Simulation summary

SnAl4Ag3Ca2 (P-4m2, tetragonal) by r²SCAN → calculated electronic band gap 0.00 eV
TaIr3Ba4O12 (R-3m, rhombohedral) by HSE → calculated minimum direct band gap 1.67 eV, calculated band gap in the presence of spin-orbit coupling 1.21 eV, calculated SOC-corrected minimum direct gap 1.44 eV
HfNi2Te3 (P21/m, monoclinic) by HSE → largest sphere-integrated Ni moment magnitude 0.93 μ_B
RbN2H6Br (C2/c, monoclinic) by r2SCAN+rVV10 → electron effective mass at 12° from the a axis 0.40 m₀, electron effective mass along [010] 0.41 m₀, effective electron mass at 12° to the ab-plane normal 0.43 m₀
Sc4FeSe (Pnma) by r²SCAN → average Bader charge of Sc 1.23 e, average Bader charge of Fe -3.22 e, average Bader charge of Se -1.71 e
Ga2CoSm (Cmmm, orthorhombic) by r²SCAN → second-order elastic constant C44 43.3 GPa, second-order elastic constant C55 42.6 GPa, second-order elastic constant C66 59.2 GPa
Ga7Ag4Cu (P-3m1, trigonal) by r²SCAN → reflectance at 450 nm 81 %, reflectance at 550 nm 81 %, reflectance at 633 nm 82 %, reflectance at 650 nm 82 %
TbMoO4Cl (C2/m) by r²SCAN → average Bader volume per Tb atom 13.9 Å3, average Bader volume per Mo atom 11.0 Å3, average Bader volume per O atom 16.1 Å3, average Bader volume per Cl atom 30.8 Å3
Al8Zr3Hf (R3m, rhombohedral) by r²SCAN → absorptive part of the interband relative permittivity at 3 eV 19, absorptive part of the interband relative permittivity at 5 eV 11
B2 RhFe by r²SCAN → shortest Fe–Rh distance 2.59 Å
Fe5Y2C4 (Fmmm, orthorhombic) by r²SCAN → absorptive part of the interband relative permittivity at 0.5 eV 41, absorptive part of the interband relative permittivity at 0.75 eV 32, absorptive part of the interband relative permittivity at 1 eV 25, absorptive part of the interband relative permittivity at 1.25 eV 22, absorptive part of the interband relative permittivity at 1.5 eV 21, absorptive part of the interband relative permittivity at 2 eV 20
LiSbTe3O12 (P2, monoclinic) by r²SCAN → main component Vzz of the EFG tensor at Li -0.128 ×10²¹ V/m², asymmetry parameter of the electric field gradient at Li 0.25, Li quadrupolar coupling constant CQ (absolute value) 0.124 MHz, max. NQR freq. (Li) 0.062 MHz, main component Vzz of the EFG tensor at Sb -5.57 ×10²¹ V/m², asymmetry parameter of the electric field gradient at Sb 0.07
PaAs2 (P4/nmm, tetragonal) by r²SCAN → bare conduction-electron plasma energy Ep 3.77 eV, smallest eigenvalue of the unscreened plasma frequency tensor 1.43 eV, lowest plasmon frequency 17.84 eV, fraction of incident sunlight absorbed by an opaque specimen 47 %, light transmittance τv of a 10 nm layer 15 %, bandwidth of hyperbolic dispersion 0.00 eV
In2SnSbTe4 (P2/m) by r2SCAN+rVV10 → main component Vzz of the EFG tensor at Sb -1.21 ×10²¹ V/m², asymmetry parameter of the electric field gradient at Sb 0.33, Sb quadrupolar coupling constant CQ (absolute value) 15.9 MHz, max. NQR freq. (Sb) 4.68 MHz
GaCuLaSrO5 (Cc, monoclinic) by r²SCAN → effective electron mass in the c direction 0.83 m₀, electron effective mass along [010] 0.87 m₀
AlPd4Ca2Si3 (P-4m2, tetragonal) by r²SCAN → average Bader volume per Ca atom 13.3 Å3, average Bader volume per Pd atom 23.1 Å3, average Bader volume per Al atom 8.6 Å3, average Bader volume per Si atom 16.5 Å3
Cd3Nb (Pm-3m, cubic) by r²SCAN → number of electrons in occupied 4d states per Nb atom 5.2, occupied Nb 4d band center relative to the Fermi level -1.20 eV, number of electrons in occupied 4d states per Cd atom 9.9, occupied Cd 4d band center relative to the Fermi level -8.87 eV
TaScBa2S6 (P21/c, monoclinic) by r2SCAN shifted to the HSE06 gap → calculated optical absorption onset relative to Eg 0.08 eV, energy at which direct absorption first reaches 10 per micrometre 1.95 eV, optical absorption coefficient for vertical transitions at a wavelength of 589 nm 21 per μm, theoretical maximum power conversion efficiency of a 0.5 μm thick solar cell from direct absorption 28.2 %
BiMgBaI (R-3m, rhombohedral) by r2SCAN+rVV10 → shortest Mg–Bi distance 2.95 Å, shortest Ba–I distance 3.41 Å
Al2S3 (Fddd, orthorhombic) by r2SCAN + spin-orbit coupling → energy separation of the spin-split valence bands 0.00 meV, valence-band spin-splitting coefficient α 0.00 eV Å, conduction-band spin splitting 0.00 meV, k-linear conduction-band spin-splitting coefficient 0.00 eV Å
Mg6Sn2Ge (P-3m1) by r²SCAN → compression modulus 49 GPa
BaAgSn2S6 (C2/c) by r2SCAN+rVV10 → main component Vzz of the EFG tensor at Sn 13.4 ×10²¹ V/m², asymmetry parameter of the electric field gradient at Sn 0.63
TiU3Tl3S8 (R-3m, rhombohedral) by r2SCAN+rVV10 → cell volume per atom 26.9 Å3/atom
SnTi4MgC2 (P-6m2, hexagonal) by r²SCAN → number of electrons in occupied 3d states per Ti atom 2.9, occupied Ti 3d band center relative to the Fermi level -2.24 eV, number of electrons in occupied 5s states per Sn atom 1.4, occupied Sn 5s band center relative to the Fermi level -7.80 eV, number of electrons in occupied 5p states per Sn atom 2.9, number of electrons in occupied 2p states per C atom 3.4